Simulation summary

SrAs2Se3S (P1), ordered P1 structure with 36% unlike-atom pairs by PET-MAD-S 1.6 (machine-learned potential) -> volume per atom 29 Å³ per atom
Ti2Nb2Ge3 (R-3m) by WC -> computed band gap 0.0 eV
lanthanum polonide (LaPo) (Fm-3m) by DFT (PBEsol) -> B_0 55 GPa
Cs6AgAuO2 (P-6m2) by DFT (PBEsol) -> elastic constant C33 27.19 GPa, elastic constant C44 0.90 GPa, Poisson's ratio ν_H in the Hill approximation 0.332
CaSnTe2 (P4/mmm) by vdW-DF-cx -> E_form -1.0 eV/atom
AlGa3P2As2 (Cm), at 3 GPa by PBEsol+D3 -> computed band gap 1.2 eV
defect chalcopyrite manganese gallium selenide by hybrid DFT (HSE06) -> magnetic moment 0.7 Bohr magnetons per atom
SrOs2O6 (P6_3/mcm) by SCAN -> E_form -1.5 eV/atom
Co3Pt (I4/mmm) by DFT (r2SCAN) -> N(E) within ~0.2 eV of E_F 0.888 states/eV per atom, degree of spin polarisation around E_F -69.60 %, maximum local spin moment 2.005 μB
PdNiIn2Bi (P3m1) by DFT (PBEsol) (remark: without LO-TO splitting) -> maximum zone-center phonon frequency (no LO-TO splitting) 171 cm^-1
TiWCo5IrAl4 (Pmmm) by DFT (PBEsol) -> magnetic moment 0.2 Bohr magnetons per atom
BaCo3Ni2 (P6/mmm) by DFT (PBEsol) -> lowest Γ-point phonon frequency excluding acoustic modes (imaginary reported as negative) 86.73 cm^-1
AuAl (Cmmm) by DFT (PBEsol) -> computed band gap 0.0 eV [experiment: AuAl (phase not stated): band gap = 0 eV (metallic, no gap)]
Na2MnSiSe4 (P-4), -0.5% biaxial strain parallel to (100) by GW (G₀W₀@r²SCAN) -> computed minimum direct band gap 3.162 eV
Cd2Si (Fm-3m) by PET-OMAD-S (machine-learned potential) -> G_H 15.06 GPa, VRH Young's modulus 41.91 GPa, elastic constant C11 83.54 GPa, elastic constant C12 54.62 GPa, elastic constant C44 15.47 GPa, Poisson's ratio ν_H in the Hill approximation 0.391
ZrNbC (P-3m1), at 2.5 GPa by DFT (r2SCAN) -> N(E) within ~0.4 eV of E_F 0.645 states/eV per atom
Pd4Mg3Al (Im-3m) by mBEEF -> N(E) within ~0.4 eV of E_F 0.348 states/eV per atom
LaRhSi2 (Cmcm), +2% uniaxial strain along [010] by DFT (r2SCAN) -> cell length a 4.318 Å, b 17.30 Å, cell length c 4.163 Å, density 6.364 g/cm3, average distance from each atom to its closest neighbor 2.614 Å, shortest Si nearest-neighbour distance 2.413 Å
La4PdPt3Si4 (C2), +2% biaxial strain in the (001) plane by DFT (PBEsol) -> volume per atom 22 Å³ per atom
Al2PAs (P-4m2) by GW (G₀W₀@PBE) -> computed band gap 2.1 eV
YNi2Ge2 (I4/mmm) by vdW-DF-cx -> N(E) within ~0.2 eV of E_F 0.665 states/eV per atom
U2Pt2In (P4/mbm) by hybrid DFT (HSE06) (remark: not the ground state) -> magnetic moment 0.9 Bohr magnetons per atom
Sn3P4 (P-43m), lattice fixed to that of Ge3P4 by revTPSS -> computed band gap 0.0 eV
Sr4O3 (R-3m), at 4 GPa by MS2 -> computed band gap 0.0 eV
Ag2CdPbS3Te (Cm) by PET-OMat-S (machine-learned potential) -> G_H 12.25 GPa, VRH Young's modulus 33.57 GPa, Poisson's ratio ν_H in the Hill approximation 0.371, aggregate compressional wave velocity V_P 3.261 km/s, transverse acoustic velocity v_T in polycrystalline form 1.478 km/s, θ_D from elastic constants 163.2 K
Ni4In2Sn (R-3m) by DFT (PBEsol) -> computed band gap 0.0 eV
C20H16Br2 (P-1), at 3 GPa by rVV10 (remark: doubtful) -> orientationally averaged effective hole mass (harmonic average) 2.278 m₀
LiMgSc8Au2Zn4 (P2/m) by DFT (r2SCAN) -> density 5.565 g/cm3, average distance from each atom to its closest neighbor 2.859 Å, cell length a 8.298 Å, b 4.786 Å, cell length c 8.335 Å, angle between the a and c axes of the conventional cell 109.4 deg
Y5ScGa2O2 (Amm2) by DFT (r2SCAN) -> volume per atom 20 Å³ per atom
InPO (C2/m) by rev-vdW-DF2 (remark: doubtful) -> orientationally averaged effective hole mass (harmonic average) 0.562 m₀
Y2Sc2InN5 (C2/m) by DFT (r2SCAN) (remark: doubtful) -> effective mass of electrons 0.36 m₀
magnesium boron nitride (Mg3BN3) (P4/mmm), ε_biax = +1.5% in the (100) plane, all other strains zero by WC -> elastic strain energy 4.688 meV per atom, mean in-plane normal stress in the tension-positive convention 4.453 GPa